amorphous InZnO_x (In/Zn = 1/3), O atom (bonded to 1 In and 3 Zn; to 1 In and 4 Zn without the defect; 3.19 Å from the defect) at an O vacancy holding two H (charge 0; as two H on metals; the missing O was bonded to 1 In and 3 Zn; nearest metals In at 2.0 Å, Zn at 2.1 Å, Zn at 2.1 Å, Zn at 2.3 Å and In at 3.3 Å) by r²SCAN (remark: not checked against measurements; a learned potential made the glass; with the core hole its sign may differ) -> initial-state oxygen 1s core-electron binding energy minus its mean value in the film without defects 0.05 eV, initial-state ΔBE(O 1s) vs. the same atom without the defect -0.10 eV
cubic Al-Sc compound Al3Sc in Pm-3m, isolated 1.3 nm thick (110) slab, ordered array of 4.2 fluorine adatoms per nm² on the upper face of 9 atomic layers ending in aluminum on both sides by r²SCAN -> N(E_F) per atom of the conductor 0.390 states/(eV atom)